formula	system	theory	remark	core-level Ru 3d5/2 binding energy (from the Fermi level, calibrated to one measured line) [eV]
bare RuAl(110) surface	surface Ru atom (bonded to 6 Al and 4 Ru, and to Zn of the adsorbate; level with the adsorbate-free surface's top heavy atom; one of 2 alike) beside reacted ZnEt2 (split into C2H5Zn (on Ru) and C2H5 (on Ru)), adsorbed at a surface density of 1.00 × 10¹⁴ per cm²	PBEsol ΔSCF on r2SCAN+rVV10 geometries	its lab check passed, but had no case like this; its calibration, in a metal, may not carry over; other products may be lower	278.56